An ordered substitutional alloy with Rh occupying 1/16 of the Cu sites in Cu (copper) (Fm-3m, No. 225) (neutral Cu15Rh cell of space group Im-3m, uniaxial tension along [110], other stress components relaxed) was studied in r2SCAN meta-GGA, where its strain energy (at 1% tensile strain) equals 0.6 meV/atom, its strain energy (at 2.5% tensile strain) equals 3.2 meV/atom, its strain energy (at 5% tensile strain) equals 10.9 meV/atom, its strain energy (at 6.2% tensile strain) equals 15.6 meV/atom, its strain energy (at 7.5% tensile strain) equals 20.4 meV/atom and its strain energy (at 8.8% tensile strain) equals 25.2 meV/atom.
Mo2C (dimolybdenum carbide) (Pbcn, No. 60) (ζ-Fe2N-type structure (a < c < b), uniaxial tension along [010], other stresses relaxed) was studied in r2SCAN meta-GGA, where its strain energy (at 1% tensile strain) equals 1.5 meV/atom, its strain energy (at 2.5% tensile strain) equals 8.9 meV/atom, its strain energy (at 5% tensile strain) equals 34.0 meV/atom, its strain energy (at 7.5% tensile strain) equals 72.2 meV/atom and its strain energy (at 10% tensile strain) equals 120.9 meV/atom.
IrAl3 (P63/mmc) (Na3As-type structure, in tension along [0001], other stresses relaxed) was studied in r2SCAN meta-GGA, where its strain energy (at 15% tensile strain) equals 246.8 meV/atom and its strain energy (at 17.5% tensile strain) equals 307.9 meV/atom.
Within r2SCAN meta-GGA, an ordered substitutional alloy with Si occupying 1/8 of the Ga sites in GaAs (gallium(III) arsenide) (F-43m, No. 216) (cell formula Ga7SiAs8, SG F-43m, charge 0, shear plane (111), shear direction [11-2], other σij = 0) is found to have a strain energy (at 21% shear strain) of 56.2 meV/atom, a strain energy (at 24.5% shear strain) of 77.3 meV/atom, a strain energy (at 28% shear strain) of 101.0 meV/atom, a strain energy (at 31.5% shear strain) of 126.7 meV/atom, a strain energy (at 35% shear strain) of 153.8 meV/atom and a strain energy (at 38.5% shear strain) of 182.0 meV/atom.
CrSi2 (chromium disilicide) (P6222, No. 180) (C40, [1-100](11-21) shear, all other σij = 0) was studied in r2SCAN meta-GGA, where its strain energy (at 21% shear strain) equals 242.1 meV/atom, its strain energy (at 24.5% shear strain) equals 304.8 meV/atom and its strain energy (at 28% shear strain) equals 357.8 meV/atom.
TiAl (titanium aluminide) (P4/mmm, No. 123) (L1₀ structure, shear on the (111) plane in the [11-2] direction, all other stress components relaxed) was studied in r2SCAN meta-GGA (remark: run without spin, though a magnetic state lies lower at the highest stress; past the first instability in r2SCAN), where its strain energy (at 14% shear strain) equals 42.2 meV/atom, its strain energy (at 17.5% shear strain) equals 61.3 meV/atom, its strain energy (at 21% shear strain) equals 81.8 meV/atom, its strain energy (at 22.8% shear strain) equals 92.2 meV/atom and its strain energy (at 24.5% shear strain) equals 102.2 meV/atom.
Within r2SCAN meta-GGA, MgAl2O4 (Fd-3m) (spinel structure, in shear on (111) along [1-10], other stresses relaxed) is found to have a strain energy (at 1.4% shear strain) of 0.4 meV/atom, a strain energy (at 3.5% shear strain) of 2.8 meV/atom, a strain energy (at 7% shear strain) of 11.1 meV/atom, a strain energy (at 10.5% shear strain) of 24.4 meV/atom, a strain energy (at 14% shear strain) of 42.1 meV/atom and a strain energy (at 17.5% shear strain) of 63.2 meV/atom.
FeAl (Pm-3m) (in tension along [111], other stresses relaxed) was studied in r2SCAN meta-GGA (remark: a lower, probably false magnetic state was set aside; run without spin, though a magnetic state lies lower at the highest stress; past the first instability in r2SCAN), where its strain energy (at 17.5% tensile strain) equals 244.8 meV/atom, its strain energy (at 20% tensile strain) equals 295.6 meV/atom, its strain energy (at 22.5% tensile strain) equals 346.7 meV/atom, its strain energy (at 25% tensile strain) equals 398.1 meV/atom, its strain energy (at 27.5% tensile strain) equals 449.2 meV/atom and its strain energy (at 30% tensile strain) equals 499.6 meV/atom.
Within r2SCAN meta-GGA, GaN (F-43m) (in shear on (111) along [1-10], other stresses relaxed) is found to have a strain energy (at 38.5% shear strain) of 334.2 meV/atom and a strain energy (at 42% shear strain) of 378.3 meV/atom.
BeSe (beryllium selenide) (F-43m, No. 216) (fully relaxed (111)[11-2] shear deformation) was studied in r2SCAN meta-GGA, where its strain energy (at 42% shear strain) equals 283.9 meV/atom, its strain energy (at 43.8% shear strain) equals 302.1 meV/atom and its strain energy (at 44.6% shear strain) equals 311.2 meV/atom.
Within r2SCAN meta-GGA, an ordered substitutional alloy with La occupying 1/16 of the Mo sites in Mo (molybdenum) (Im-3m, No. 229) (neutral Mo15La supercell, space group Pm-3m, uniaxial tension along [100], transverse stresses relaxed) is found to have a strain energy (at 10.5% tensile strain) of 154.4 meV/atom, a strain energy (at 11.2% tensile strain) of 170.5 meV/atom, a strain energy (at 11.9% tensile strain) of 184.5 meV/atom and a strain energy (at 12.5% tensile strain) of 198.4 meV/atom.
Within r2SCAN meta-GGA, NbC (niobium monocarbide) (Fm-3m, No. 225) (fully relaxed (110)[1-10] shear deformation) (remark: past the first instability in r2SCAN) is found to have a strain energy (at 10.5% shear strain) of 99.4 meV/atom, a strain energy (at 14% shear strain) of 169.5 meV/atom, a strain energy (at 17.5% shear strain) of 250.9 meV/atom, a strain energy (at 21% shear strain) of 338.1 meV/atom, a strain energy (at 24.5% shear strain) of 426.4 meV/atom and a strain energy (at 28% shear strain) of 512.2 meV/atom.